DFT results

With RPBE//rev-vdW-DF2, we obtain for AlHF* → AlF* + H* on the Al-terminated Al3Ta(110) surface (remark: the saddle has no imaginary mode on a rigid slab; the top lies below the separated reactants or products) an activation energy from the adsorbed reactant of 0.47 eV.
Calculations on SiHCl3* dissociation to SiCl3* + H* over the Ru/Si-terminated CsCl-type RuSi(110) slab with optB88-vdW//rev-vdW-DF2 (remark: the same calculation in rev-vdW-DF2 missed its lab check; the path may rise further; it probably has a faster way to split; only an estimate, as no saddle converged) yield an activation energy from the adsorbed reactant of 0.00 eV and a transition-state energy referenced to the vapor-phase reactant of -0.43 eV.
With rev-vdW-DF2, we obtain for the reaction chd* → cyclo[CH2CHCHCHCHCH]* + H* on Mo(110) precovered with 10.7 H per nm² (1.12 nm² cell, chd: 1,3-cyclohexadiene) (remark: this method missed its lab check on clean surfaces' barriers) an activation energy from the adsorbed reactant of 0.19 eV and an ETS(covered) − ETS(clean), both relative to the gas phase of 0.31 eV.
With optB88-vdW//rev-vdW-DF2, we obtain for the reaction SiClOC(CH3)(CHC(CH3)(O))* → SiOC(CH3)(CHC(CH3)(O))* + Cl* on Ni/Si-terminated NiSi(111) (remark: the same calculation in rev-vdW-DF2 missed its lab check) an activation energy from the adsorbed reactant of 0.78 eV.
Calculations on the reaction CCCHCO* → CHCC* + CO* on Co(0001) with optB88-vdW//rev-vdW-DF2 (remark: the same calculation in rev-vdW-DF2 missed its lab check) yield an activation energy from the adsorbed reactant of 0.53 eV.
With rev-vdW-DF2, we obtain for Ta(NH2)Br* → TaBr* + NH2* on the N-terminated ε-TaN(10-11) surface (remark: this method missed its lab check) an activation energy from the adsorbed reactant of 0.69 eV.
Calculations on NH2* decomposition into NH* and H* on rhodium (111) precovered with 7.9 NH nm⁻² (slab cell with a surface area of 1.01 nm²) with rev-vdW-DF2 (remark: this method missed its lab check on clean surfaces' barriers; the layer rearranges into a higher form than its reference, and a lower one may exist; the barrier may be too high, as the path starts above the reactants' lowest state) yield an activation energy from the adsorbed reactant of 1.44 eV.
Calculations on the process Hf(NH)Br2(a) → Hf(HBr)NBr(a) at the Hf/N-terminated HfN(100) surface with rev-vdW-DF2 (remark: this method missed its lab check; the program warned about an electronic state; probably too high; only an estimate, as no saddle converged) yield an activation energy from the adsorbed reactant of 3.22 eV.
With optB88-vdW//rev-vdW-DF2, we obtain for the reaction AlCpCl* → Al(Cp)* + Cl* on Al-terminated RuAl(100) (remark: the same calculation in rev-vdW-DF2 missed its lab check; the top lies below the separated reactants or products) an activation energy from the adsorbed reactant of 0.29 eV.
Calculations on the CHNH2* → NH2* + CH* reaction on silicon-terminated PtSi(011) (axes b < a < c) with optB88-vdW//rev-vdW-DF2 (remark: the same calculation in rev-vdW-DF2 missed its lab check) yield an activation energy from the adsorbed reactant of 1.21 eV.
Calculations on Ni(CH2CHCH2)* → Ni(CH2CHCH)* + H* on the Si-terminated NiSi2(111) surface with rev-vdW-DF2 (remark: this method missed its lab check; the barrier may be too low, as DFT didn't follow the whole path) yield an activation energy from the adsorbed reactant of 1.89 eV.
Calculations on the splitting of surface-bound SiH2Cl2 into surface-bound SiHCl2 and H on the Co/Si-terminated (100) face of CoSi already carrying 8.5 adsorbed chlorine atoms per square nanometer (slab cell with a surface area of 1.17 nm²) with RPBE//rev-vdW-DF2 (remark: the surface itself rearranges; it may split as it lands; getting through the layer probably has a higher barrier; the reactant is unbound in this method, so this means little; the top lies below the separated reactants or products) yield an activation energy from the adsorbed reactant of 1.96 eV.